Compound & Theory & Result \\
\hline
4H-SiC grown at T = 2100 °C with anion share 1 and doped with Al to 10^20.15 cm^-3 & HSE06 defect energies in mass action & log10 of the free hole concentration p in cm⁻³ 19.13; log₁₀ of the solute saturation concentration in cm⁻³ 20.20; dopant chemical potential relative to saturation -0.0406 eV \\
BAs doped to 10^19.43 cm⁻³ with beryllium, grown at 900 °C in 10^−3 bar of hydrogen with the anion chemical potential a fraction 0 of the way from the anion-poor to the anion-rich limit, and subsequently annealed at 575 °C & VASP (PBEsol with hybrid band edges) & log10 of the free hole concentration p in cm⁻³ 19.43; acceptor level measured from the valence-band edge 0.0474 eV; log10 of the compensating charge density in e/cm³ 12.3; dopant chemical potential relative to saturation 0.0999 eV \\